DFT results

r²SCAN+rVV10 gives an unsupported (-111) nanosheet comprising 5 cationic layers of m-ZrO2 (P21/c) (44 Å² surface cell, each side modified by 1 × (−3 O, +2 N)) (remark: not checked against measurements) a surface energy (mean of both faces, relative to the crystal and free NH3 and H2O at 0 K) of 3.33 J/m², an energy relative to the bulk monoclinic (P21/c) phase and free NH3 and H2O at 0 K of 921.0 meV per cation, an energy change from the bare film (per 3 O replaced by 2 N, taking up NH3 and giving off H2O, negative if favorable) of 5.436 eV, a magnitude of the difference between its faces' vacuum levels of 0.01 eV and a change in ionisation energy from the bare film (from the bulk band edge, mean of both faces) of -0.90 eV.